Calculations on B3 CaO with HSE12s (remark: doubtful: it includes the strain energy of another functional's geometry) yield an energy relative to the rock-salt phase of 227.4 meV per atom.